Calculated properties

Crystal; Symmetry; System; Theory; Remark; Result
rock-salt GaN doped with 25 at.% Lu (cation basis); -; zero stress, one Ga36Lu12N48 special quasirandom structure (SQS); HSE06 on r2SCAN+rVV10 geometries; not checked against measurements; "highest filled level relative to the wurtzite phase's (aligned at the anions) 0.56 eV; lowest empty level relative to the wurtzite phase's (aligned at the anions) -0.18 eV"
the product complex of the gas-phase reaction MoF6 + SiH(NH2)3 → MoHF5 + SiF(NH2)3; -; "singlet; second reactant: a molecular model of a hydride on nitride; surface modeled: silicon nitride"; ωB97M-V//ωB97X-D3(BJ); not checked against measurements; enthalpy at 298 K relative to the separated reactants -152.6 kJ/mol
InGaZnO4 with an amorphous structure; -; "interstitial H (charge 0; as H on metal; nearest metals Zn at 1.8 Å, Zn at 2.3 Å, In at 3.2 Å, Ga at 3.2 Å and In at 3.3 Å)"; r2SCAN; "not checked against measurements; a learned potential made the glass; the structure isn't a minimum in HSE06; this form is never the stable one in HSE06"; "standard deviation of the whole ESR pattern from In, Ga and H hyperfine splittings 18.7 mT; standard deviation of the whole ESR pattern from In, Ga and H hyperfine splittings (without the nucleus that adds most) 3.3 mT; participation ratio of the spin (as a share of a cell of about 170 atoms) 0.031"
a Si dangling bond (backed by three C) near the interface of SiO2 on the polar faces of 4H-SiC; -; 0.8 Å into the 4H-SiC from interface 1, the Si face, (0001), of 4H-SiC against SiO2, total charge 0, reaction: Si• + NH3 → Si-NH2 + H; r2SCAN+rVV10; "one path at one site in one model; an end point may not be fully relaxed; more than one step, with one saddle converged; not checked against measurements"; reverse barrier 0.39 eV
Si0.5Ge0.5(100) 2×1 with a single F bonded to each dimer atom; -; etch step (*Ge)2(*SiF)GeF + H(g) → (*Ge)(*SiF)GeHF + *Ge• (H• breaking the Ge-Ge back bond), lateral cell area of 1.22 nm²; HSE06-D3(BJ)//r2SCAN+rVV10 with a ωB97M-V cluster correction; "not checked against measurements; its electronic state is in doubt; one random arrangement of the alloy"; reaction energy (from the separated reactants to the product) -1.19 eV
aqueous cleavage of the Si-O bond of Si(OPO(OH)2)(OSiH3)2-OSiH3 (a cluster model of SiO2) by H3PO4; -; extra explicit waters: 3, etchant: 1 M, mechanism: associative; ωB97M-V/C-PCM//B3LYP-D4; "this method missed its lab check; the change with temperature is unreliable"; "log10 of the Eyring rate per bond in s⁻¹ (80 °C, 1 mol/L of etchant) 6.1; log10 of the Eyring rate per bond in s⁻¹ (160 °C, 1 mol/L of etchant) 5.0"
reaction Ru(CH2CHCHCH2)(PhEt)* → Ru(cyclo[C(CHCH3)CHCHCHCHCH])(CH2CHCHCH2)* + H* on Ru(0001) precovered with 3.8 NH per nm²; -; 1.59 nm² cell, PhEt: ethylbenzene; r2SCAN+rVV10//rev-vdW-DF2; the same calculation in rev-vdW-DF2 missed its lab check on clean surfaces' barriers; "activation barrier from the adsorbed reactant 0.03 eV; energy of the transition state relative to the gas-phase reactant -2.48 eV; energy of the transition state less that on the clean surface, both relative to the gas 0.97 eV"
substitutional P on the N site at the 180° domain wall lying in the (11-20) plane of wurtzite AlN; -; armchair-type IDB, defect with net charge 0e, defect coverage of one per 107 Å², planar wall displacement; HSE06 on r2SCAN+rVV10 geometries; not checked against measurements; "barrier for the wall to step through the defect (easier direction) 1.824 eV; barrier for the wall to step through the defect (harder direction) 1.824 eV; highest overall climb for the wall to pass the defect (easier direction) 2.217 eV; highest overall climb for the wall to pass the defect (harder direction) 2.217 eV; barrier for the same area of wall without the defect 2.017 eV"
loss of F⁻ from HfF3(OH) on gas-phase electron attachment to leave neutral HfF2(OH); -; -; r2SCAN-D4//ωB97X-D3(BJ); not checked against measurements; thermochemical threshold energy at 0 K 3.62 eV
an interstitial H2 molecule in amorphous In-Ga-Zn oxide (In:Ga:Zn = 4:2:3); -; mean over sites beside voids; HSE06 + transition-state theory with r2SCAN prefactors; "a learned potential made the glass; not checked against measurements"; "log10 of the lowest-barrier hop's rate per second (charge 0, H2 moves to another place, at 100 °C) -7.7; log10 of the lowest-barrier hop's rate per second (charge 0, H2 moves to another place, at 250 °C) -1.9; log10 of the lowest-barrier hop's rate per second (charge 0, H2 moves to another place, at 400 °C) 1.3"
clean molybdenum (110) versus OH-terminated amorphous SiO2 (4.1 OH/nm²); -; "initial uptake of tricarbonyl(trimethylenemethane)ruthenium after the inhibitor butanal (100 Pa; a layer with a one-molecule gap in each cell wherever it stays), P_prec = 10 Pa"; transition-state theory on rev-vdW-DF2//r2SCAN+rVV10 (no better than guessing on published processes); "this method missed its lab check on sticking probabilities; first steps on ideal surfaces, not a film's selectivity; one patch of a glass that a learned potential made; the reference surface relaxed to a lower form; the slab has a lower form; this approach missed its lab check on selectivity; uptake on Mo(110) is rough"; log10 of the uptake rate on Mo(110) over that on SiO2 (150 °C) -18.8
Ga dangling bond (backed by two As and one O) with Si in place of the Ga near the interface of Al2O3 on cation-terminated In0.5Ga0.5As(001); -; 0.4 Å into the In0.5Ga0.5As from interface 1, its upper cation-terminated (001) face against Al2O3; HSE06; "one site in one model; shallow levels aren't counted; the defect moves or rebonds away from this site"; "stable charge with the Fermi level at the VBM of In0.5Ga0.5As 2 e; stable charge with the Fermi level at the CBM of In0.5Ga0.5As 0.00 e"
fluorinated alpha-Al2O3(0001), 15.3 F/nm²; -; reaction Al* + 3 F* + 2 CH3OH(g) → Al vacancy + AlF(OCH3)2(g) + 2 HF(g) at a top Al atom (originally bonded to 3 O and 3 F), lateral cell area of 1.37 nm²; ωB97M-V//r2SCAN+rVV10; r2SCAN+rVV10 missed its lab check on which materials etch; overall reaction energy per atom removed 5.64 eV
bare Rh(111); -; N atom (bonded to H and 2 C, and to Rh of the surface) of intact adsorbed HNMe2, coverage 1.01 per nm²; r2SCAN ΔSCF on r2SCAN+rVV10 geometries; not checked against measurements; "core-level N 1s binding-energy shift (relative to N bonded to H and 2 C in gaseous HNMe2, after adding the adsorbate-free surface's work function) 0.19 eV; initial-state part of the N 1s shift (relative to N bonded to H and 2 C in gaseous HNMe2, after adding the adsorbate-free surface's work function) 3.31 eV; final-state (screening) part of the N 1s shift (relative to N bonded to H and 2 C in gaseous HNMe2, after adding the adsorbate-free surface's work function) -3.12 eV"
Ge:Bi (Fd-3m, [Bi] = 2.0×10²⁰ cm⁻³, 0.463% of Ge sites); -; periodic neutral impurities, r2SCAN lattice of the undoped host, spin-orbit coupling neglected, conduction band minimum taken at the L point; LAK on r2SCAN geometries; the same calculation in HSE06 missed its lab check; computed change in the band gap on doping (between the host-like band edges) -0.023 eV
beta-SiC; -; Cr-on-Si substitution, defect charge +2, concentration 1e20 cm⁻³, carrier-phonon scattering not included; r2SCAN + T-matrix and Boltzmann transport; this method missed its lab check on dopants that give free carriers; "mean phonon-defect scattering rate from the mass change alone (2 THz) 0.051 ns⁻¹; mean phonon-defect scattering rate from the mass change alone (3 THz) 0.30 ns⁻¹; mean phonon-defect scattering rate from the mass change alone (4 THz) 1.2 ns⁻¹; mean phonon-defect scattering rate from the mass change alone (6 THz) 14 ns⁻¹; mean phonon-defect scattering rate from the mass change alone (8 THz) 79 ns⁻¹; mean phonon-defect scattering rate from the mass change alone (12 THz) 37 ns⁻¹"
short-circuited metal-ferroelectric-metal capacitor with (001)-oriented Pca21 ZrO2 and NiAl(110) electrodes; -; 8 cation layers thick, CsCl-type NiAl strained to match the film, abrupt interfaces, single domain, polarization referenced to cubic fluorite; r2SCAN+rVV10; "not checked against measurements; the electrode is strained by up to 7.8%; an electrode reconstructed"; out-of-plane electric field in the film (negative if it opposes the polarization) -2.3 MV/cm
GaAs; F-43m, No. 216; intrinsic stacking fault on (111), normal strain of −3% across the plane (negative = compressive), σ⊥ held at the resulting value and its work included; HSE06 on r2SCAN geometries; not checked against measurements; fault energy 62.0 mJ/m²
RhAl; Pm-3m, No. 221; free-standing 1.52 nm diameter [110] nanowire, 58-atom Al29Rh29 repeat unit; r2SCAN; "not checked against measurements; magnetic here, unlike the bulk, perhaps spuriously"; "excess energy over the bulk crystal (0 K) 0.545 eV/atom; excess energy per nominal surface area (0 K) 2.52 J/m²"
gas-phase activation of HI by Ir(acac)(CO)2 to give the oxidative-addition product IrH(acac)I(CO)2; -; acac: acetylacetonate; ωB97X-D3(BJ); the path may end in a higher isomer of the product; Hirshfeld charge on the Ir in the product 0.21 e
C; Fd-3m, No. 227; slip by 1/2[1-10] on (111), shuffle plane, 3% compression along the slip-plane normal, work done against that constant stress included; HSE06 on r2SCAN geometries; not checked against measurements; unstable stacking fault energy (relaxed only along the normal) 11964 mJ/m²
HfZrO4; Pc, No. 7; hafnium–oxygen divacancy (Va_Hf–Va_O), polar orthorhombic phase, Hf and Zr in alternate (001) planes, charge -1, spin 1/2, on the O site with 2 Hf and 1 Zr at a mean 2.11 Å, about C1 symmetry, nucleus: Hf with 8 O at 2.05 to 2.70 Å, 2.7 Å from the atom with the most spin; DD-PBE0 on HSE06 geometries; this charge is never the stable one; net spin on the atom (in its Voronoi cell) -0.008 electrons
shorted metal-ferroelectric-metal structure of Pca2_1 Hf0.5Zr0.5O2(001) with Mo(110) as top and bottom electrodes; -; 8 cation planes thick, ordered alloy, bcc Mo strained to fit the film, abrupt single-domain model, polarization counted from cubic fluorite, with 1/2 O added for each outermost cation at its top interface, at the top electrode; PBEsol on r2SCAN+rVV10 geometries; "the same calculation in r2SCAN+rVV10 missed its lab check; includes any change in the interface's bonding"; change in the electron barrier on polarization switching (pointing away from the electrode minus toward it) -0.08 eV
SiH3OC(CH3)(CHC(CH3)(O)) adsorbed on Ni(111); -; -; rev-vdW-DF2; "a lower, chelated state may have been missed; some starts fell apart, so it may be short-lived"; "zero-point energy change on adsorption -0.01 eV; net Bader charge on the adsorbate -0.03 e; work function change on adsorption (one adsorbate per 0.85 nm²) -1.97 eV; highest harmonic wavenumber of the adsorbate 3078 cm-1"
AlN(0001), with NH2 on three in four of the top Al atoms and NH3 on the rest; -; MoOCl4 adsorbed, 1.00 nm² cell; transition-state theory on HSE06-D3(BJ)//r2SCAN+rVV10; "not checked against measurements; an electron probably moves on adsorption; its electronic state is in doubt; the adsorbed molecule is an ion; the polar slab has an unscreened field"; "Arrhenius activation energy of molecular desorption (250 °C) 0.63 eV; log10 of the rate constant of molecular desorption in s⁻¹ (150 °C) 9.1; log10 of the rate constant of molecular desorption in s⁻¹ (250 °C) 10.6; log10 of the rate constant of molecular desorption in s⁻¹ (350 °C) 11.5; log10 of the rate constant of molecular desorption in s⁻¹ (450 °C) 12.2"
the second intermediate in the aqueous cleavage of the Si-O bond of Si(OH)2-O in the ring Si(OH)2O(Si(OH)2O) (a cluster model of strained SiO2) by water (helped by H3PO4); -; "3 further explicit waters, etchant at 1 mol/L, associative path; at this point: adduct"; ωB97M-V/SMD//B3LYP-D4; -; "Si-O Wiberg bond order (bond to the leaving group) 0.59; intrinsic atomic orbital charge on the central Si 1.88 e; intrinsic atomic orbital charge on the leaving O -1.02 e"
metal-insulator-metal stack of monoclinic (010) ZrO2 with (001) TiN electrodes and an additional oxygen dose of 5.5 × 10¹⁴ atoms/cm²; -; "O atom (bonded to 1 Ti at 2.01 Å and 3 Zr at 2.30 to 2.48 Å; 4.0 Å from the defect's centre; 2.1 Å into the monoclinic ZrO2(010) from the electrode's outer plane) at an O vacancy (2.0 Å into the monoclinic ZrO2(010) from the electrode's outer plane) in a stack"; LAK ΔSCF on r2SCAN geometries; "atoms' shifts narrowly missed their lab check; one small model of the interface; includes a wider rearrangement of the stack; atoms move off their sites; the defect has rebonded away from its first site"; core-level O 1s binding-energy shift (relative to the same atom without the defect) -0.14 eV
clean copper (111) versus OH-terminated amorphous SiO2 (4.1 OH/nm²); -; "initial uptake of MoCl5 after the inhibitor butylphosphonic acid (100 Pa; a layer with a one-molecule gap in each cell wherever it stays), P_prec = 10 Pa"; transition-state theory on rev-vdW-DF2//r2SCAN+rVV10 (no better than guessing on published processes); "this method missed its lab check on sticking probabilities; first steps on ideal surfaces, not a film's selectivity; one patch of a glass that a learned potential made; the limits are for a further step that takes 1 s or no time; the slab has a lower form; this approach missed its lab check on selectivity; uptake on Cu(111) is rough"; "lower limit of log10 of the uptake rate on Cu(111) over that on SiO2 (250 °C) -11.5; lower limit of log10 of the uptake rate on Cu(111) over that on SiO2 (400 °C) -12.5; upper limit of log10 of the uptake rate on Cu(111) over that on SiO2 (250 °C) -8.8; upper limit of log10 of the uptake rate on Cu(111) over that on SiO2 (400 °C) -7.5"
diffusion of the Ni vacancy along the (110) twin boundary in MnP-type NiSi; -; -; RPBE; not checked against measurements; segregation energy from the same defect in bulk NiSi (negative if bound) -0.40 eV
the gas-phase dissociative electron attachment e⁻ + Ir(C5Me5)(CO) → Ir(CO) + C5Me5⁻; -; -; PBE0-D3(BJ)//ωB97X-D3(BJ); "not checked against measurements; a ground state's spin is unsure"; thermochemical threshold energy at 0 K 2.10 eV
hydrogen loss from adsorbed SiH2I (SiH2I* → SiHI* + H*) on the Si/Ti-terminated C54-TiSi2(131) slab with bulk axes a < b < c; -; -; optB88-vdW//rev-vdW-DF2; "the same calculation in rev-vdW-DF2 missed its lab check; the barrier may be too low, as DFT didn't follow the whole path"; activation barrier from the adsorbed reactant 0.60 eV
clean (111) facet of Cu; -; "Si2Cl6 adsorbed on a full inhibitor layer of butanethiol (bound by BuSH → C4H9S* + ½ H2; 6.1 per nm²), lateral cell area: 1.48 nm²"; rev-vdW-DF2//r2SCAN+rVV10; not checked against measurements; molecular adsorption energy (negative if bound) -0.34 eV